Simulation summary

With r²SCAN, we obtain for the recoil ejection of Hf from the surface of hydroxylated monoclinic HfO2(-111), with 2.3 terminal OH and 2.3 bridging OH per nm², then modified (OH replaced by F: 4.6 per nm²) (kick along the outward normal to the Hf atom, which has 5 Hf-O and 2 Hf-F bonds to the surface and lies 1.19 Å below the highest atom, 1.31 nm² cell at 0 K) a mean hafnium-oxygen bond length to the surface before the kick of 2.12 Å, a mean hafnium-fluorine bond length to the surface before the kick of 2.36 Å, a net atomic charge from Bader analysis of the Hf atom about to be kicked of 2.68 e, a mean partial charge from Bader analysis on the fluorine attached to it before momentum transfer of -0.76 e and a mean partial charge from Bader analysis on the oxygen attached to it before momentum transfer of -1.30 e.